According to DFT-HSE06, Al on N's site in wurtzite AlN (space group P63mc) (charge +3, spin 1/2, about C1 symmetry, nucleus: Al with 2 N at 2.00 to 2.08 Å and 4 Al at 2.31 to 2.61 Å, part of the defect and with the most spin) (remark: this charge is never the stable one) has a ²⁷Al nuclear quadrupole coupling constant (NQCC) of 16.0 MHz, a quadrupole asymmetry parameter of 0.28, a net spin within the atom's Voronoi cell of 0.345 electrons, a spin-up minus spin-down s occupation in the atom's PAW sphere of 0.017 electrons, an integrated p spin density inside the atomic PAW sphere of 0.137 electrons and a N_d↑ − N_d↓ in the atom's PAW sphere of 0.011 electrons. At the DD-PBE0 on HSE06 geometries level, a N interstitial in alpha-alumina (space group #167) (charge +2, spin 1/2, about C1 symmetry, nucleus: Al with 6 O at 1.84 to 2.03 Å, 2.6 Å from the atom with the most spin) (remark: a lower, rearranged state exists) shows a ²⁷Al nuclear quadrupole coupling constant (NQCC) of 5.03 MHz and a net spin within the atom's Voronoi cell of 0.005 electrons.